crystal  case  functional  remark  result
atomic I adsorbed on hydroxylated α-Al2O3(0001), with 15.3 bridging OH per nm²  0.73 adsorbates per nm²  r2SCAN+rVV10  -  surface preparation energy (distortion to the adsorption geometry) 0.11 eV; interaction energy between the deformed adsorbate and the deformed surface -0.97 eV; E_ads,nl (nonlocal dispersion part of the adsorption energy) -0.19 eV; ΔE_ZPE on adsorption 0.01 eV
NO/m-HfO2(-111) (clean surface)  molecular adsorption, coverage 0.76 nm⁻²  r2SCAN+rVV10  -  surface preparation energy (distortion to the adsorption geometry) 0.04 eV; molecular deformation energy on adsorption 0.00 eV; interaction energy between the deformed adsorbate and the deformed surface -0.62 eV; E_ads,nl (nonlocal dispersion part of the adsorption energy) -0.14 eV; ΔE_ZPE on adsorption 0.04 eV; harmonic wavenumber of the highest-frequency adsorbate mode 1948 cm^-1
SiPh(OMe)3 adsorbed on amorphous Si3N4 with 4.3 NH2 and 4.3 NH per nm²  coverage 0.43 per nm², intact  r2SCAN+rVV10  one small patch, and a learned potential made the glass; the surface is metastable, as it has a lower form  surface preparation energy (distortion to the adsorption geometry) 0.13 eV; molecular deformation energy on adsorption 0.07 eV; interaction energy between the deformed adsorbate and the deformed surface -1.25 eV; E_ads,nl (nonlocal dispersion part of the adsorption energy) -0.59 eV
B2H6 on 4H-polytype SiC(0001) whose top Si atoms each carry one OH  molecular adsorption, coverage 1.02 nm⁻²  r2SCAN+rVV10  an idealized termination  surface preparation energy (distortion to the adsorption geometry) 0.01 eV; molecular deformation energy on adsorption 0.00 eV; interaction energy between the deformed adsorbate and the deformed surface -0.27 eV; E_ads,nl (nonlocal dispersion part of the adsorption energy) -0.17 eV
CH4/m-ZrO2(-111) (clean surface)  molecular adsorption, coverage 0.75 nm⁻²  r2SCAN+rVV10  -  surface preparation energy (distortion to the adsorption geometry) 0.01 eV; molecular deformation energy on adsorption 0.02 eV; interaction energy between the deformed adsorbate and the deformed surface -0.32 eV; E_ads,nl (nonlocal dispersion part of the adsorption energy) -0.13 eV; ΔE_ZPE on adsorption 0.04 eV; harmonic wavenumber of the highest-frequency adsorbate mode 3150 cm^-1
SiCl4 adsorption on chlorinated rutile-phase TiO2(110) (2.6 Cl_t and 2.6 Cl_br per nm²)  molecular adsorption, coverage 0.87 nm⁻²  r2SCAN+rVV10  -  surface preparation energy (distortion to the adsorption geometry) 0.02 eV; molecular deformation energy on adsorption 0.03 eV; interaction energy between the deformed adsorbate and the deformed surface -0.60 eV; E_ads,nl (nonlocal dispersion part of the adsorption energy) -0.39 eV; ΔE_ZPE on adsorption 0.01 eV; harmonic wavenumber of the highest-frequency adsorbate mode 629 cm^-1
H2S adsorbed on hydroxylated bixbyite Y2O3(111), with 3.1 bridging OH per nm²  coverage 0.52 per nm², intact  r2SCAN+rVV10  at best metastable, as a reacted form is lower in r2SCAN+rVV10  surface preparation energy (distortion to the adsorption geometry) 0.08 eV; molecular deformation energy on adsorption 0.07 eV; interaction energy between the deformed adsorbate and the deformed surface -0.81 eV; E_ads,nl (nonlocal dispersion part of the adsorption energy) -0.14 eV; ΔE_ZPE on adsorption 0.05 eV; harmonic wavenumber of the highest-frequency adsorbate mode 2495 cm^-1
BuOH adsorbed on bare Co(0001)  molecular adsorption, coverage 1.19 nm⁻²  r2SCAN+rVV10  -  surface preparation energy (distortion to the adsorption geometry) 0.08 eV; molecular deformation energy on adsorption 0.04 eV; interaction energy between the deformed adsorbate and the deformed surface -1.12 eV; E_ads,nl (nonlocal dispersion part of the adsorption energy) -0.45 eV
SiH2(NMe2)2 adsorbed on Si0.5Ge0.5(100)-(2×1), with one H on each dimer atom  molecular adsorption, coverage 0.82 nm⁻²  r2SCAN+rVV10  one random arrangement of the alloy  surface preparation energy (distortion to the adsorption geometry) 0.01 eV; molecular deformation energy on adsorption 0.01 eV; interaction energy between the deformed adsorbate and the deformed surface -0.53 eV; E_ads,nl (nonlocal dispersion part of the adsorption energy) -0.40 eV
HfBr4 on Si(100)(2×1) with a single OH and a single H on each dimer, the OH groups aligned on one side of the row  molecular adsorption, coverage 0.85 nm⁻²  r2SCAN+rVV10  -  surface preparation energy (distortion to the adsorption geometry) 0.27 eV; molecular deformation energy on adsorption 0.50 eV; interaction energy between the deformed adsorbate and the deformed surface -1.94 eV; E_ads,nl (nonlocal dispersion part of the adsorption energy) -0.46 eV; ΔE_ZPE on adsorption 0.01 eV; harmonic wavenumber of the highest-frequency adsorbate mode 257 cm^-1
monomeric trimethylaluminum on bare RuAl(110)  molecular adsorption, coverage 1.00 nm⁻²  r2SCAN+rVV10  -  surface preparation energy (distortion to the adsorption geometry) 0.31 eV; molecular deformation energy on adsorption 2.06 eV; interaction energy between the deformed adsorbate and the deformed surface -4.52 eV; E_ads,nl (nonlocal dispersion part of the adsorption energy) -0.48 eV
CF on amorphous SiO2 with 4.1 OH/nm²  molecular adsorption, coverage 0.69 nm⁻²  r2SCAN+rVV10  one small patch, and a learned potential made the glass; the surface is metastable, as it has a lower form; at best metastable, as a reacted form is lower in r2SCAN+rVV10  surface preparation energy (distortion to the adsorption geometry) 0.10 eV; molecular deformation energy on adsorption 0.00 eV; interaction energy between the deformed adsorbate and the deformed surface -0.60 eV; E_ads,nl (nonlocal dispersion part of the adsorption energy) -0.08 eV; ΔE_ZPE on adsorption 0.04 eV; harmonic wavenumber of the highest-frequency adsorbate mode 1275 cm^-1
HCl adsorbed on hydroxylated MgO(111), with 13.1 bridging OH per nm²  molecular adsorption, coverage 1.09 nm⁻²  r2SCAN+rVV10  at best metastable, as a reacted form is lower in r2SCAN+rVV10  surface preparation energy (distortion to the adsorption geometry) 0.01 eV; molecular deformation energy on adsorption 0.00 eV; interaction energy between the deformed adsorbate and the deformed surface -0.16 eV; E_ads,nl (nonlocal dispersion part of the adsorption energy) -0.09 eV; ΔE_ZPE on adsorption 0.03 eV; harmonic wavenumber of the highest-frequency adsorbate mode 2946 cm^-1
RuCpEt(CO)2 adsorbed on bare Ru(0001)  coverage 0.99 per nm², intact  r2SCAN+rVV10  at best metastable, as a reacted form is lower in r2SCAN+rVV10  surface preparation energy (distortion to the adsorption geometry) 0.34 eV; molecular deformation energy on adsorption 2.87 eV; interaction energy between the deformed adsorbate and the deformed surface -6.43 eV; E_ads,nl (nonlocal dispersion part of the adsorption energy) -1.11 eV
CO on NH-covered TiN(111) (θ = 1 ML NH, next-layer N sites)  molecular adsorption, coverage 1.08 nm⁻²  r2SCAN+rVV10  an idealized termination; a bond of the surface opens  surface preparation energy (distortion to the adsorption geometry) 2.83 eV; molecular deformation energy on adsorption 0.11 eV; interaction energy between the deformed adsorbate and the deformed surface -3.51 eV; E_ads,nl (nonlocal dispersion part of the adsorption energy) -0.15 eV; ΔE_ZPE on adsorption 0.12 eV; harmonic wavenumber of the highest-frequency adsorbate mode 2276 cm^-1
acetone adsorbed on Ir(111), with a quarter layer of O in fcc hollows (2×2)  molecular adsorption, coverage 0.98 nm⁻²  r2SCAN+rVV10  -  surface preparation energy (distortion to the adsorption geometry) 0.08 eV; molecular deformation energy on adsorption 0.11 eV; interaction energy between the deformed adsorbate and the deformed surface -1.34 eV; E_ads,nl (nonlocal dispersion part of the adsorption energy) -0.39 eV